Simulation summary

Task: estimate the transition-state theory on HSE06-D3(BJ)//r2SCAN+rVV10 result for the reaction Mo(cht)(CO)3 → Mo(cht)(CO)2* + CO (Mo(cht)(CO)3 = tricarbonyl(cycloheptatriene)molybdenum) at a full inhibitor layer of bis(dimethylamino)dimethylsilane (bound by SiMe2(NMe2)2 + H* → SiC4H12N* + C2H7N; 2.1 per nm²), less one molecule per cell, on a-SiO2 (4.1 OH/nm²) (1.45 nm² periodic slab, gas held at 10 Pa) (remark: not checked against measurements; a lower path may exist; an unconfirmed saddle; one patch of a glass that a learned potential made; the reference layer relaxed to a lower form; the slab has a lower form; with estimated vibrations).
Answer: kB T² d ln k/dT for the reaction from the adsorbed state at 250 °C 1.76 eV, base-10 logarithm of the unimolecular rate constant from the adsorbed state in s⁻¹ at 250 °C -4.1, decadic logarithm of the reverse reaction rate constant, k in s⁻¹, at 250 °C 9.5 and log10 of the reaction probability at 250 °C -15.8